Task: estimate the DFT (r2SCAN) result for Ag2GaAlSe4 (space group I-4).
Answer: magnetic moment 0.0 μB per atom

Task: estimate the DFT (r2SCAN) result for La3MgAlS7 (space group P63) (remark: no self-trapped carrier was found).
Answer: hole self-trapping energy 0.00 eV

Task: estimate the DFT (LDA) result for the (001) surface of YIrSi (space group Pnma).
Answer: work function 3.0 eV

Task: estimate the DFT-PBEsol result for ScCo2Ga3 (space group P6/mmm).
Answer: bulk modulus 141 GPa

Task: estimate the DFT (r2SCAN) result for the InTi₂N MAX phase (101̄0) surface.
Answer: adsorption energy of CO by r2SCAN -1.634 eV

Task: estimate the DFT (r2SCAN) result for the Nb₆Si₅ (001) surface (space group #72).
Answer: surface energy 2.0 J/m²

Task: estimate the r2SCAN+rVV10 result for cubic perovskite MoBaO₃ (space group #221).
Answer: density 7.07 g/cm³, energy above competing phases -45 meV/atom, cohesive energy 6.07 eV/atom and states at Fermi level 0.31 per eV per atom
When it is measured, the density is 7.08 g/cm³ (cubic perovskite, theoretical density).

Q: What does DFT (r2SCAN) give for the (02-27) surface of hexagonal elpasolite Cs2NaAlF6 (space group R-3m)?
A: The surface energy is 0.4 J/m².